- Ba1 Cu2 S4 Zr1 (No. 23): r2SCAN C11 83.9 GPa, C12 25.3 GPa, C13 22.4 GPa, C22 44.4 GPa, C23 17.6 GPa, C33 58.4 GPa
- Mg1 O6 W1 Zr1 (No. 102): r2SCAN C11 241 GPa, C12 156 GPa, C13 117 GPa, C33 382 GPa, C44 84.4 GPa, C66 171 GPa
- Al2 S3 (No. 36): r2SCAN+rVV10 and r2SCAN C44 8.2 GPa, C55 42.6 GPa, C66 14.3 GPa
- MgCr2O6 (Amm2): r2SCAN+U and HSE06 C44 11.3 GPa, C55 4.8 GPa, C66 23.9 GPa
- Au2 Se4 Sn1 Sr1 (No. 23): r2SCAN+rVV10 and r2SCAN C44 3.9 GPa, C55 16.2 GPa, C66 7.5 GPa
- Ga2SbP (I-42d): r2SCAN C11 112 GPa, C12 46.2 GPa, C13 47.5 GPa, C33 109 GPa, C44 57.1 GPa, C66 55.6 GPa
- Li4Be3(PO4)3Cl (P-43n): r2SCAN C11 123 GPa, C12 48.1 GPa, C44 54.8 GPa
- ordered MgSe0.5S0.5 (No. 156): r2SCAN C11 82.0 GPa, C12 44.7 GPa, C13 38.1 GPa, C33 82.1 GPa, C44 17.5 GPa, C14 -0.8 GPa
- Ba1 Fe2 Se3 (No. 6): r2SCAN+rVV10 and PBEsol+U C11 47.6 GPa, C12 25.2 GPa, C13 23.5 GPa, C22 89.9 GPa, C23 34.4 GPa, C33 57.9 GPa
- ordered Ba0.5Sr1.5Sn (No. 26): r2SCAN C11 49.6 GPa, C12 21.6 GPa, C13 16.2 GPa, C22 48.4 GPa, C23 15.6 GPa, C33 37.4 GPa
- Zn2TeS (Cm): r2SCAN C44 35.9 GPa, C55 31.2 GPa, C66 23.1 GPa, C15 2.9 GPa, C25 8.2 GPa, C35 -12.8 GPa
- Ag2 Ge1 S2 Se2 Sr1 (No. 5): r2SCAN C46 -0.4 GPa
- Br6 Eu4 O1 (No. 186): r2SCAN+rVV10 and HSE06 C11 62.9 GPa, C12 29.6 GPa, C13 25.4 GPa, C33 56.5 GPa, C44 14.0 GPa
- ordered Mg0.2Hg0.4Cd0.4Se (No. 119): r2SCAN+rVV10 and r2SCAN C11 77.2 GPa, C12 34.8 GPa, C13 48.0 GPa, C33 62.0 GPa, C44 21.1 GPa, C66 7.9 GPa
- As1 Mg1 P1 Sr2 (No. 36): r2SCAN+rVV10 and r2SCAN C44 26.4 GPa, C55 39.4 GPa, C66 36.3 GPa
- BiSb3Te6 (Cm): r2SCAN+rVV10 and r2SCAN C44 30.1 GPa, C55 23.1 GPa, C66 18.4 GPa, C15 -3.4 GPa, C25 10.6 GPa, C35 -11.5 GPa
- Al4 Cu1 In1 S8 (No. 160): r2SCAN C11 161 GPa, C12 60.5 GPa, C13 51.1 GPa, C33 181 GPa, C44 39.6 GPa, C14 18.1 GPa
- Ni2ScAsO6 (R3): r2SCAN+U and HSE06 C11 345 GPa, C12 150 GPa, C13 131 GPa, C33 324 GPa, C44 110 GPa, C14 -3.6 GPa
- Cr1 Ga1 O6 W1 (No. 102): r2SCAN+U and HSE06 C11 302 GPa, C12 207 GPa, C13 151 GPa, C33 469 GPa, C44 117 GPa, C66 216 GPa
- Ag2 S3 Si1 (No. 36): r2SCAN C11 61.6 GPa, C12 51.6 GPa, C13 38.1 GPa, C22 92.1 GPa, C23 55.4 GPa, C33 92.0 GPa
- TlV3O6(SeO3)2 (P63): r2SCAN C11 97.7 GPa, C12 45.8 GPa, C13 12.1 GPa, C33 33.1 GPa, C44 16.3 GPa
- C4H5LiO6 (No. 4): r2SCAN+rVV10 and r2SCAN C44 10.6 GPa, C55 27.8 GPa, C66 8.3 GPa, C15 -5.7 GPa, C25 -5.4 GPa, C35 20.7 GPa
- Cu1 O5 Ti1 Zr1 (No. 19): r2SCAN and HSE06 C11 294 GPa, C12 141 GPa, C13 99.5 GPa, C22 253 GPa, C23 98.7 GPa, C33 215 GPa
- InGa3N4 (P-43m): r2SCAN C11 251 GPa, C12 144 GPa, C44 131 GPa
- La1 O9 V3 (No. 20): r2SCAN C44 8.1 GPa, C55 13.0 GPa, C66 23.1 GPa
- Ga2 Mg1 O6 Sn1 (No. 146): r2SCAN C11 346 GPa, C12 155 GPa, C13 110 GPa, C33 308 GPa, C44 79.7 GPa, C14 17.7 GPa
- AlTaO4 (Pnc2): r2SCAN C44 86.8 GPa, C55 79.2 GPa, C66 124 GPa
- Be1 Se2 Zn1 (No. 8): r2SCAN C44 37.9 GPa, C55 45.7 GPa, C66 34.1 GPa, C15 13.3 GPa, C25 -5.2 GPa, C35 -3.7 GPa
- BaAu2GeSe2S2 (C2): r2SCAN+rVV10 and r2SCAN C46 -1.8 GPa
- gamma-SeO2 (No. 26): r2SCAN+rVV10 and r2SCAN C11 146 GPa, C12 13.8 GPa, C13 8.8 GPa, C22 54.8 GPa, C23 22.6 GPa, C33 31.0 GPa
- Cd2OS (Cmc21): r2SCAN C44 20.9 GPa, C55 19.7 GPa, C66 5.5 GPa
- Ca1 Fe1 La1 O6 Sn1 (No. 7): r2SCAN+U and HSE06 C46 3.8 GPa